Calculated properties

Na₂YAgI₆ [R3] | SOGGA | formation energy -1.2 eV per atom
Y2PdAg [P4/mmm] | BLYP+U | DOS within ~0.2 eV of EF 0.830 states/eV per atom